When BeCdGeSO3 in P1, triclinic is calculated with GGA-PBEsol, the formation energy from the elements is -1.6 eV atom⁻¹.